First-principles data

GGA-PBEsol predicts that the (010) facet of ordered Zr0.5Ti0.5Si0.5Ge0.5 [#11] (3.7 Å slab) has a mean NN distance of 2.551 Å, a geometric slab thickness excluding atomic radii of 2.390 Å and a smallest interatomic separation of 2.476 Å.
PBE+D3(BJ) predicts that ordered GaSe0.25S0.75 [#156] has a calculated largest gap near E_F of 1.319 eV and a calculated energy gap between occupied and unoccupied states of 1.319 eV.
GGA-PBE gives the Sr_Ba defect in BaPd2PAs [#99] (16.7% Sr-doped) (remark: doubtful) a DOS within ~0.4 eV of E_F of 0.400 states/eV per atom.
PBE+D3(BJ) predicts that C substituting for N (site 4 of 4) in Ge2SiN4 [R3m] (12.5% C) (remark: doubtful) has a cell spin magnetic moment of 0.267 μB and a maximum spin magnetic moment on a single atom of 0.074 μB.
GGA-PBEsol gives Ti2SiGe [C2/m] a lattice constant a of 4.368 Å, a b-axis lattice constant of 3.641 Å, a lattice parameter c of 7.528 Å, a calculated density of 5.469 g/cm^3, a mean NN distance of 2.595 Å and a lattice parameter β (conventional cell) of 94.84 °.
mBJ predicts that the Sn_In defect in zinc-blende InSb [#216] (substituted fraction x = 1/16) has a calculated energy gap between occupied and unoccupied states of 0.000 eV.
WC gives Fe4CoPt2Ni [#38] a DOS within ~0.4 eV of E_F of 0.990 states/eV per atom, a spin polarisation of the electronic states near the Fermi level of -43.20 % and a maximum spin magnetic moment on a single atom of 2.675 μB.
GGA-PBEsol predicts that Bi substituting for W in TiWN2 [P-6m2] (1 in 9) has a DOS within ~0.4 eV of E_F of 0.350 states/eV per atom.
SevenNet-l3i5 (machine-learned potential) gives Sr2Ca2Al6O13 [#42] an atomic volume of 15.9 A^3/atom.
LDA gives the (100) facet of ordered Ga0.8Al0.2P [#44] (7.8 Å slab) a calculated energy band gap of 1.30 eV.
TPSS predicts that CaHgGeSb2 [#187] has a DOS within ~0.4 eV of E_F of 0.521 states/eV per atom.
r²SCAN predicts that a 2D slab of NbSn3S8 has a mean 2D Young's modulus of 66.49 N/m.
GGA-PBE gives the (100) surface of YFeNiSi2 [I-4m2] (7.7 Å film) (remark: doubtful) a work function of 4.18 eV.
r²SCAN predicts that the V_Ta⁰ defect (site 1 of 2) in ordered Ta0.5Nb0.5N [#8] (24-atom supercell) has a DOS within ~0.4 eV of E_F of 0.194 states/eV per atom.
GW (G0W0 from PBE) gives monoclinic HfO2 a calculated energy band gap of 5.60 eV. Experiment gives it a band gap of 5.7 eV (monoclinic).
GGA-PBEsol gives ordered Hf0.5Ti0.5N [#123] an atomic volume of 10.4 A^3/atom.
HSE06@PBE gives a 2D slab of SnSSe [#10] (2 layers thick) an EA of 5.14 eV.
GGA-PBEsol gives the (11-20) facet of CuGaS2 [#156] (5.6 Å slab) (remark: doubtful) a mean NN distance of 2.224 Å and a smallest interatomic separation of 2.155 Å.
PBEsol+U predicts that the (100) facet of ordered Hf0.5Ti0.5O2 [#119] (5.8 Å slab) has an EA of 3.66 eV.
r²SCAN gives the (11-20) surface of GaAlAs2 [P3m1] (10.0 Å film) a calculated minimum direct energy gap of 1.894 eV.
r²SCAN gives the (110) surface of MnCo [Pm-3m] (7.9 Å film) a magnetic moment per atom of 2.30 μ_B/atom.
GGA-PBEsol predicts that the (11-20) facet of Cs4RhCuC4 [#164] (5.6 Å slab) has a surface energy σ of 0.15 J m-2.
rSCAN gives Li3AuH4O4 [#8] a calculated energy band gap of 2.38 eV.
GGA-PBEsol gives the (010) facet of ordered Sn0.5Ge0.5Te [#8] (6.4 Å slab) an ionisation energy of 4.52 eV.